First-principles data

crystal, space group, system, method, remark, isotropic ¹⁷⁷Hf hyperfine coupling a [MHz], axial ¹⁷⁷Hf hyperfine coupling b (A∥ = a + 2b) [MHz]
HfO2, Pca21, "La on Hf's site next to interstitial H, charge -1, spin 1/2, about C1 symmetry, nucleus: Hf with 7 O at 2.02 to 2.26 Å, 4.28 Å from the atom with the most spin", r2SCAN on HSE06 geometries, this charge is never the stable one; the electron may be partly the host's own; the isotropic part lacks core polarization, 19.5, 1.12